Calculated properties

* adatom of O on free-standing monolayer WSe2 (2H) under 2% biaxial compression: dielectric-dependent range-separated hybrid r2SCAN lowest-energy charge state for a mid-gap Fermi level 0.00 e, maximum stable charge state 0.00 e, lower limit of the stable charge-state range -1 e